{"formula": "adsorbate-free Ir(111)", "case": "surface Ir atom (bonded to H and 9 Ir; level with the adsorbate-free surface's top heavy atom; one of 2 alike) beside reacted SiHMe3 (split into C3H9Si (on Ir) and H (on Ir)), 0.98 nm⁻² coverage", "xc": "PBEsol ΔSCF on r2SCAN+rVV10 geometries", "remark": "its lab check passed, but had no case like this; other products may be lower", "Ir 4f7/2 BE (vs. EF, one-point calibration to experiment) [eV]": 60.33, "ΔBE(Ir 4f7/2) vs. the substrate peak [eV]": -0.48}